First-principles data

hexagonal AlRhRu₄ [P6̄m2]
functional: PET-MAD-S 1.6 (machine-learned potential)
lowest ω_opt(Γ) (< 0 if imaginary): 72.19 cm⁻¹

triclinic ordered Cs₀.₅K₀.₅HO [P1]
functional: r2SCAN
remark: doubtful: the cell and its end members may not have kept one structure
formation energy referenced to the Cmc21 phases of CsHO and KHO: 27.47 meV per atom

monoclinic As₄B₈P₃Sb [Pm]
functional: PBEsol
remark: without LO-TO splitting
highest-frequency Γ mode without LO–TO splitting: 796 cm⁻¹

trigonal Al₅AsInSb₅ [P3m1]
functional: PBEsol
average electron effective mass: 0.07 mₑ

trigonal HgMg₂MnTe₄ [P3m1], cell parameters taken from Mg₂CdHgTe₄
functional: PBEsol+DMFT
maximum long-time d-shell magnetic moment in the paramagnetic phase: 4.839 μ_B
largest instantaneous d-shell magnetic moment: 4.856 μ_B

rhombohedral CdO₂Sr [R3̄m]
functional: mBJ
average electron effective mass: 0.38 mₑ

tetragonal Cs₄CuO₂RbSe [P4/mmm]
functional: PBEsol
ΔEf: -1.07 eV atom⁻¹

rhombohedral Br₆Li₂Mo [R3̄]
functional: r2SCAN
mean density of states in a window of roughly ±0.2 eV centred on EF: 0.492 states/eV per atom
near-EF spin polarization: 100 %
highest spin moment of any atom: 1.734 μ_B

tetragonal CsCuPo [P4/nmm]
functional: PBEsol
ω_max(Γ) of the simulation cell: 114.2 cm⁻¹

trigonal SeSnZn [P3m1]
functional: r²SCAN+SOC
mean density of states in a window of roughly ±0.2 eV centred on EF: 0.332 states/eV per atom
⟨vF⟩: 8.251 10⁵ m/s

orthorhombic BeHgMgTe₃ [Imm2]
functional: GAM
ΔEf: -0.04 eV atom⁻¹

MgMoCu2 [P4/mmm]
functional: v2-sregTM
mean density of states in a window of roughly ±0.2 eV centred on EF: 0.465 states/eV per atom
⟨vF⟩: 5.400 10⁵ m/s

MoTe3S8 [R-3m]
functional: rVV10
elastic stiffness constant C13: 13.63 GPa
elastic stiffness constant C33: 36.27 GPa
elastic stiffness constant C44: 6.47 GPa
ω_max(Γ) of the simulation cell: 303.6 cm⁻¹
highest spin moment of any atom: 0.282 μ_B
νH: 0.293

tetragonal CoFe₂NiPt₂ [P4mm]
functional: r2SCAN
remark: without LO-TO splitting
highest-frequency Γ mode without LO–TO splitting: 259 cm⁻¹

orthorhombic ordered AlP₀.₅As₀.₅ [Pmc2₁]
functional: r2SCAN
volume per atom: 21.6 Å³ per atom

trigonal BGa₃N₃P [P3m1]
functional: optB88-vdW
computed Eg^dir: 0.395 eV